DFT results

r2SCAN, with faces that PET-OMat relaxed and DFT didn't gives BiPO$_{4}$ (P2$_{1}$/m) a formation energy of a 5 nm particle, from slabs that a learned potential alone relaxed of -2.042 eV per atom.